DFT results

Q: What does HSE06 give for AuLaSe2 [#58] (-3% (010) biaxial strain)?
A: The a is 6.393 Å, the b lattice parameter is 7.887 Å, the c lattice constant is 4.475 Å, the ρ_calc is 7.268 g cm⁻³, the avg. NN distance rNN is 2.581 Å and the shortest bond length from La to its first coordination sphere is 3.010 Å.

Task: estimate the r2SCAN result for Ta2V3 [Fmmm].
Answer: a 3.173 Å, b lattice parameter 4.545 Å, c lattice constant 21.17 Å, ρ_calc 11.20 g cm⁻³ and avg. NN distance rNN 2.555 Å

Q: What does PBEsol give for GaAl2P3 [P3m1] (+3% uniaxial strain along [0001])?
A: The a is 3.839 Å, the c lattice constant is 9.739 Å, the ρ_calc is 2.894 g cm⁻³, the avg. NN distance rNN is 2.370 Å, the shortest bond length from Ga to its first coordination sphere is 2.368 Å and the longest center-to-vertex distance in the Ga coordination polyhedron is 2.398 Å.

Task: estimate the r2SCAN result for AsPPdRb2 [#11] (-2.4% (001) biaxial strain).
Answer: a 6.527 Å, b lattice parameter 5.971 Å, c lattice constant 8.139 Å, ρ_calc 4.344 g cm⁻³, avg. NN distance rNN 2.777 Å and shortest bond length from P to its first coordination sphere 2.287 Å

Q: What does r2SCAN give for LiSe2Zr [#164] (ε_[0001] = +1.5%, uniaxial)?
A: The a is 3.735 Å, the c lattice constant is 6.767 Å, the ρ_calc is 5.203 g cm⁻³, the avg. NN distance rNN is 2.737 Å, the shortest bond length from Li to its first coordination sphere is 2.748 Å and the longest center-to-vertex distance in the Li coordination polyhedron is 2.748 Å.

Task: estimate the r2SCAN result for Ga3InP3Sb [#160] (-0.5% (0001) biaxial strain).
Answer: a 4.035 Å, c lattice constant 39.99 Å, ρ_calc 4.758 g cm⁻³, avg. NN distance rNN 2.420 Å, shortest bond length from Sb to its first coordination sphere 2.550 Å and longest center-to-vertex distance in the Sb coordination polyhedron 2.642 Å

Q: What does PBEsol give for ordered Mg0.5Cd0.5S [#12]?
A: The a is 6.812 Å, the b lattice parameter is 3.934 Å, the ρ_calc is 3.490 g cm⁻³, the avg. NN distance rNN is 2.378 Å and the mean Cd–neighbor distance (2 nearest neighbors) is 2.305 Å.

Task: estimate the r2SCAN result for C3NbTaTi [#44].
Answer: a 3.132 Å, b lattice parameter 4.425 Å, c lattice constant 9.394 Å, ρ_calc 9.123 g cm⁻³, avg. NN distance rNN 2.195 Å and mean Ta–neighbor distance (6 nearest neighbors) 2.214 Å

Task: estimate the r²SCAN+D3(BJ) result for S4Se2Sn2Zr [#156] (at 4 GPa).
Answer: a 3.656 Å, c lattice constant 16.88 Å, ρ_calc 5.224 g cm⁻³, avg. NN distance rNN 2.575 Å, shortest bond length from Zr to its first coordination sphere 2.535 Å and longest center-to-vertex distance in the Zr coordination polyhedron 2.667 Å

Task: estimate the r2SCAN result for ordered Ge0.875Si0.125 [#215].
Answer: a 5.641 Å, ρ_calc 4.964 g cm⁻³ and avg. NN distance rNN 2.428 Å

Task: estimate the r2SCAN result for AlPdRhZn [#99] (at 6 GPa).
Answer: a 2.991 Å, c lattice constant 5.895 Å, ρ_calc 9.498 g cm⁻³, avg. NN distance rNN 2.558 Å, shortest bond length from Zn to its first coordination sphere 2.584 Å and longest center-to-vertex distance in the Zn coordination polyhedron 3.033 Å

Task: estimate the r2SCAN result for BaIn3Pt [#107].
Answer: a 4.820 Å, c lattice constant 11.64 Å, ρ_calc 8.311 g cm⁻³ and avg. NN distance rNN 2.878 Å